Calculated properties

At the PBE0-D3(BJ)/SMD//B3LYP-D4 with no outer waters level, the aqueous conversion of [NbO(C10H13N2O8)(H2O)] (distorted pentagonal bipyramidal, singlet, ligand bound by 2 amine N and 3 carboxyl O, protonated at carboxyl O) to [Nb(C10H12N2O8)(OH)(H2O)] (square antiprismatic, singlet, ligand bound by 2 amine N and 4 carboxyl O) (balanced by liquid water; ligand, in any protonation state: ethylenediaminetetraacetate) (remark: not checked against measurements) shows a standard Gibbs energy change at 25 °C of 1.4 kJ/mol.